Q: What does r2SCAN linear response, mean field give for SrReO3 (R-3c)?
A: The mean-field Néel temperature by linear response is 1405 K.

Task: estimate the DFT (r2SCAN) result for KLaGeSe4 (P2_1).
Answer: net magnetic moment 0.00 μB per atom

Task: estimate the r2SCAN+rVV10 result for Hg3Re2O8 (P-1) (non-spin-polarized).
Answer: volume 17.9 Å³ per atom

Task: estimate the r2SCAN+U+rVV10 result for V3Cl5F (P-1).
Answer: largest atomic moment 2.44 μB, magnetisation 0.00 T and lead of parallel spins over the best other order -72 meV per magnetic atom

Task: estimate the HSE06+D3 result for CsBi (P212121).
Answer: theoretical band gap 0.85 eV

Task: estimate the hybrid DFT (HSE06) result for Rb3LaI3Br3 (C2/c).
Answer: theoretical least direct gap 4.57 eV

Task: estimate the r2SCAN+rVV10 result for PbScSnF7 (P4/nmm).
Answer: formation energy -3.12 eV per atom

Q: What does DFT (r2SCAN) give for GdPd4AgCd4 (P4/m)?
A: The volume is 18.2 Å³ per atom.

Task: estimate the DFT (r2SCAN) result for Zr3Co3In3H2 (P-62m).
Answer: formation energy -0.38 eV per atom

Q: What does r2SCANh give for HfW2O8 (P2/c)?
A: The formation energy is -2.65 eV per atom.

Q: What does DFT (r2SCAN) give for Nb2Ni2In (P4/mbm)?
A: The bulk modulus is 185 GPa.

Q: What does DFT (r2SCAN) give for Y3Mg3Al2Si (P-62m)?
A: The net magnetic moment is 0.00 μB per atom.